Task: estimate the optB88-vdW result for a (100)-oriented tetragonal HfMgZn surface in No. 129 (film thickness 4.8 Å).
Answer: electronic density of states near the Fermi level (within about 0.2 eV) 0.364 states/eV per atom

Q: What does r²SCAN+D3(BJ) give for a sheet of tetragonal BiI2O2Y in No. 99 (3-layer-thick film)?
A: The calculated energy band gap is 1.54 eV.

Q: What does HSE give for neutral antisite Ga on the Cu sublattice in monoclinic CuGa2InO4 in No. 12 (supercell of 32 atoms)?
A: The electronic density of states near the Fermi level (within about 0.4 eV) is 0.114 states/eV per atom.

Task: estimate the PET-OMAD-S (machine-learned potential) result for tetragonal CuIn4Pd in No. 97.
Answer: elastic constant C44 14.07 GPa, Poisson's ratio (Voigt–Reuss–Hill average) 0.389, longitudinal sound speed in the polycrystalline material 3.437 km s⁻¹, speed of sound (shear waves, polycrystal) 1.465 km s⁻¹ and Debye temperature derived from elastic moduli 183.1 K

Task: estimate the r²SCAN result for InGa6P7 in R3.
Answer: lattice parameter along the a axis 10.31 Å and unit-cell edge length c 9.554 Å

Q: What does r²SCAN give for a (010)-oriented monoclinic N3WY surface in No. 12 (film thickness 7.1 Å)?
A: The valence band maximum below the vacuum level is 4.82 eV.

Q: What does GGA-PBEsol give for tetragonal Mo2P in No. 140?
A: The electronic density of states near the Fermi level (within about 0.4 eV) is 0.718 states/eV per atom.

Q: What does PBEsol+DMFT give for the (100) surface of CaRh2Ge2 in I4/mmm (4.1 Å film)?
A: The max. long-lived d moment (PM state) is 0.057 μ_B, the maximum equal-time d-shell moment is 1.123 μ_B and the quasiparticle mass renormalisation is 1.078.